First-principles data

ScSb3Te6, sheet by DFT-PBEsol → average nearest-neighbor distance 2.928 Å, geometric thickness (center to center of the outermost atoms) 7.273 Å, cell length a 4.185 Å, b 7.311 Å, average distance from the Sc site to its 6 nearest neighbors 2.933 Å
Fe$_2$Pt$_2$PdNi$_3$ in Pmm2, under uniaxial strain of -1.5% in the [001] direction by DFT-PBEsol → first-shell Ni bond distance (max.) 2.665 Å, average transverse strain 0.554 %
CdI$_2$, free-standing 2D crystal, under an in-plane biaxial strain of -1.5% by HSE06@PBE → EA 3.41 eV
ordered Sc$_{0.5}$Ga$_{0.5}$N in P3m1 by DFT-PBE → C$_{33}$ 196.9 GPa, C$_{44}$ 52.38 GPa, Poisson's ratio (Hill) 0.323, v$_L$ (polycrystal) 7.060 km s⁻¹, v$_t$ (polycrystal) 3.608 km s⁻¹, Debye characteristic temperature from elastic data 508.9 K
Mn$_7$Co$_5$O$_{16}$ in C2 by DFT (r2SCAN) → largest local magnetic moment (spin contribution) 4.380 Bohr magnetons
MnFe2Co4Ni5 in Pmmm by DFT-PBE → net spin moment 1.36 μB per atom
TaIrCo$_2$ in P4/mmm, +3.38% shear deformation between [110] and [001] by DFT (r2SCAN) → density of electronic states g(E) within roughly 0.2 eV on either side of the Fermi level 0.638 states/eV per atom, average v$_F$ 3.395 10⁵ m/s, E(ε) − E(0) 9.201 meV per atom, shear stress 6.798 GPa
Hf$_2$Ti$_3$Mo$_3$N$_8$ in Pm, at a pressure of 5 GPa by DFT-PBE → calculated energy band gap 0.00 eV